First-principles data

According to r²SCAN+rVV10, a neutral Be atom on In's site in InN (0001) surface, 2×2, In adatoms, otherwise adsorbate-free (1.30 nm² supercell) (remark: this method missed its lab check; the polar slab has an unscreened field; the reference's carrier lies at the surface, so it depends on that one's depth) has a segregation energy from the fifth atomic plane to a site in the topmost plane that bears an adatom (negative means favourable) of -1.05 eV, a surface segregation energy from the fifth atomic layer to a threefold site (negative if favourable) of -1.00 eV and a fifth-to-third atomic layer segregation energy ΔE_seg (negative when energetically favored) of -0.20 eV.